a free-standing (010) film of 5 cation layers cut from polar orthorhombic (Pmn21) HfO2, indexed on a 3.4 × 5.1 × 3.8 Å cell, bare / r2SCAN+rVV10 (remark: not checked against measurements) / tensile surface stress along the 5.09 Å in-plane lattice vector (compression negative): 1.98 N/m / surface stress perpendicular to the 5.09 Å cell edge (tensile positive): 1.31 N/m / magnitude of the surface shear stress along the 5.09 Å cell edge: 3.15 N/m